Computed values

5-layer stack of H-MoTe2 in AbA CaC AbA CaC AbA stacking, bottom-up stacking notation, uppercase anions by r2SCAN+rVV10 (remark: not checked against measurements) => average electrostatic potential at the atoms of layer 2 relative to those of layer 1 (layers numbered from the bottom) 54.9 mV, net electron transfer from layer 1 to the overlying layer 2 -1.64 ×10¹² cm⁻², average electrostatic potential at the atoms of layer 3 relative to those of layer 2 (layers numbered from the bottom) -47.7 mV, net electron transfer from layer 2 to the overlying layer 3 1.58 ×10¹² cm⁻², average electrostatic potential at the atoms of layer 4 relative to those of layer 3 (layers numbered from the bottom) 47.7 mV, net electron transfer from layer 3 to the overlying layer 4 -1.58 ×10¹² cm⁻²